Simulation summary

## RbLi6NbO6 (space group R-3m)
r2SCAN results
DOS effective mass m_d* of the conduction band: 7.9 mₑ
conduction band effective density of states N_c at 300 K: 5.5e+20 cm⁻³
energy separation between the two lowest conduction bands: 0.09 eV
effective mass of a hole (m*_h): 2.0 mₑ
m*_DOS,h: 2.2 mₑ
VB effective density of states at 300 K: 7.9e+19 cm⁻³

## Ti3Ni4As4 (space group I-42m)
r2SCAN results
DOS effective mass m_d* of the conduction band: 3.8 mₑ
conduction band effective density of states N_c at 300 K: 1.9e+20 cm⁻³
energy separation between the two lowest conduction bands: 0.00 eV
effective mass of a hole (m*_h): 1.2 mₑ
m*_DOS,h: 3.6 mₑ
VB effective density of states at 300 K: 1.7e+20 cm⁻³

## SmCuO2 (space group R-3m)
r2SCAN results
DOS effective mass m_d* of the conduction band: 1.5 mₑ
conduction band effective density of states N_c at 300 K: 4.7e+19 cm⁻³
energy separation between the two lowest conduction bands: 1.56 eV
effective mass of a hole (m*_h): 2.7 mₑ
m*_DOS,h: 7.0 mₑ
VB effective density of states at 300 K: 4.6e+20 cm⁻³

## CsTlSnS3 (space group P-1)
r²SCAN+rVV10 results
DOS effective mass m_d* of the conduction band: 2.3 mₑ
conduction band effective density of states N_c at 300 K: 8.7e+19 cm⁻³
energy separation between the two lowest conduction bands: 0.33 eV
effective mass of a hole (m*_h): 1.6 mₑ
m*_DOS,h: 1.6 mₑ
VB effective density of states at 300 K: 5.1e+19 cm⁻³

## Mn2VSbO6 (space group P2_1/c)
r²SCAN+U results
DOS effective mass m_d* of the conduction band: 9.3 mₑ
conduction band effective density of states N_c at 300 K: 7.1e+20 cm⁻³
spacing of the two lowest conduction bands in the spin channel of the CBM: 0.00 eV
effective mass of a hole (m*_h): 14 mₑ
m*_DOS,h: 15 mₑ
VB effective density of states at 300 K: 1.4e+21 cm⁻³

## BaSnPoO6 (space group P312)
r2SCAN results
DOS effective mass m_d* of the conduction band: 0.61 mₑ
conduction band effective density of states N_c at 300 K: 1.2e+19 cm⁻³
energy separation between the two lowest conduction bands: 3.66 eV
effective mass of a hole (m*_h): 5.1 mₑ
m*_DOS,h: 20 mₑ
VB effective density of states at 300 K: 2.2e+21 cm⁻³

## ReOF4 (space group C2/c)
r²SCAN+rVV10 results
DOS effective mass m_d* of the conduction band: 12 mₑ
conduction band effective density of states N_c at 300 K: 1.1e+21 cm⁻³
spacing of the two lowest conduction bands in the spin channel of the CBM: 0.00 eV
m*_DOS,h: 24 mₑ
VB effective density of states at 300 K: 2.9e+21 cm⁻³
energy offset ΔE to the next same-spin valence band: 0.01 eV

## Ca3GaAs3 (space group Cmce)
r²SCAN+rVV10 results
DOS effective mass m_d* of the conduction band: 0.48 mₑ
conduction band effective density of states N_c at 300 K: 8.3e+18 cm⁻³
energy separation between the two lowest conduction bands: 0.40 eV
effective mass of a hole (m*_h): 0.63 mₑ
m*_DOS,h: 0.70 mₑ
VB effective density of states at 300 K: 1.5e+19 cm⁻³

## Ca3Cr2O7 (space group Cmc2_1)
r²SCAN+U results
DOS effective mass m_d* of the conduction band: 10 mₑ
conduction band effective density of states N_c at 300 K: 8.1e+20 cm⁻³
spacing of the two lowest conduction bands in the spin channel of the CBM: 0.00 eV
effective mass of a hole (m*_h): 4.0 mₑ
m*_DOS,h: 8.3 mₑ
VB effective density of states at 300 K: 6e+20 cm⁻³

## FrSeO2Cl (space group P21/m)
r²SCAN+rVV10 results
DOS effective mass m_d* of the conduction band: 1.9 mₑ
conduction band effective density of states N_c at 300 K: 6.5e+19 cm⁻³
energy separation between the two lowest conduction bands: 0.02 eV
effective mass of a hole (m*_h): 1.2 mₑ
m*_DOS,h: 5.1 mₑ
VB effective density of states at 300 K: 2.9e+20 cm⁻³

## Nb2O(PO4)2 (space group Cmce)
r2SCAN results
DOS effective mass m_d* of the conduction band: 5.7 mₑ
conduction band effective density of states N_c at 300 K: 3.4e+20 cm⁻³
spacing of the two lowest conduction bands in the spin channel of the CBM: 0.00 eV
effective mass of a hole (m*_h): 5.9 mₑ
m*_DOS,h: 9.0 mₑ
VB effective density of states at 300 K: 6.7e+20 cm⁻³

## ZnInON (space group Pmc21)
r2SCAN results
DOS effective mass m_d* of the conduction band: 0.063 mₑ
conduction band effective density of states N_c at 300 K: 3.9e+17 cm⁻³
energy separation between the two lowest conduction bands: 2.81 eV
effective mass of a hole (m*_h): 0.92 mₑ
m*_DOS,h: 3.3 mₑ
VB effective density of states at 300 K: 1.5e+20 cm⁻³

## RbH2PO4 (space group I-42d)
r2SCAN results
DOS effective mass m_d* of the conduction band: 0.50 mₑ
conduction band effective density of states N_c at 300 K: 8.8e+18 cm⁻³
energy separation between the two lowest conduction bands: 1.96 eV
effective mass of a hole (m*_h): 14 mₑ
m*_DOS,h: 20 mₑ
VB effective density of states at 300 K: 2.3e+21 cm⁻³

## CdZnSeS (space group R3m)
r2SCAN results
DOS effective mass m_d* of the conduction band: 0.14 mₑ
conduction band effective density of states N_c at 300 K: 1.4e+18 cm⁻³
energy separation between the two lowest conduction bands: 1.98 eV
effective mass of a hole (m*_h): 0.74 mₑ
m*_DOS,h: 1.7 mₑ
VB effective density of states at 300 K: 5.6e+19 cm⁻³

## C11H17Br2InN4OS (space group P-1)
r²SCAN+rVV10 results
DOS effective mass m_d* of the conduction band: 5.9 mₑ
conduction band effective density of states N_c at 300 K: 3.6e+20 cm⁻³
energy separation between the two lowest conduction bands: 0.02 eV
effective mass of a hole (m*_h): 3.4 mₑ
m*_DOS,h: 3.4 mₑ
VB effective density of states at 300 K: 1.6e+20 cm⁻³

## Zn2Si2As3P (space group C2)
r2SCAN results
DOS effective mass m_d* of the conduction band: 0.73 mₑ
conduction band effective density of states N_c at 300 K: 1.6e+19 cm⁻³
energy separation between the two lowest conduction bands: 0.19 eV
effective mass of a hole (m*_h): 0.35 mₑ
m*_DOS,h: 0.43 mₑ
VB effective density of states at 300 K: 7e+18 cm⁻³